Within r²SCAN+rVV10, Bi adatom on free-standing 1H-WSe₂ monolayer with a W monovacancy (adsorption from the upper side, 80 sheet atoms per supercell) is found to have a highest filled level relative to the vacuum (on the atom's side) of -4.62 eV and a lowest empty level relative to the vacuum (on the atom's side) of -4.12 eV.

Ni adatom on free-standing 1H-WS₂ monolayer with a WS_6 vacancy, one W removed with all six nearest S (adsorption configuration, supercell of 74 atoms excluding the adatom) was studied in r²SCAN+rVV10, where its highest filled level relative to the vacuum (on the atom's side) equals -5.70 eV and its lowest empty level relative to the vacuum (on the atom's side) equals -5.48 eV.